{"compound": "ordered GaTe0.25Se0.25S0.5", "space_group": "P3m1, trigonal", "method": "PET-OMAD-S+D3(BJ) (machine-learned potential)", "average volume per atom [Å3/atom]": 22.8}
{"compound": "InGa3N4", "space_group": "Cm", "system": "-1% biaxial strain in the (100) plane", "method": "DFT-PBE", "average volume per atom [Å3/atom]": 12.6}
{"compound": "Zn3Na2GeAs4", "space_group": "C222, orthorhombic", "method": "PET-OMat-S (machine-learned potential)", "average volume per atom [Å3/atom]": 22.3}
{"compound": "beta-hafnium molybdate", "system": "-1% biaxial strain in the (001) plane", "method": "SevenNet-0 (machine-learned potential)", "average volume per atom [Å3/atom]": 13.3}